First-principles data

At the r2SCAN+rVV10 level, a C atom (bonded to 3 C and Ir) of intact adsorbed (1,3-cyclohexadiene)(methylcyclopentadienyl)iridium on 0.25 ML O(fcc)/Ir(111)-(2×2) (at a coverage of 0.98/nm²) shows a shortest C–C bond length of 1.41 Å, a longest C–C bond length of 1.49 Å, a bond distance R(C–Ir) of 2.31 Å and a vertical distance above the highest heavy atom of the adsorbate-free surface of 3.0 Å.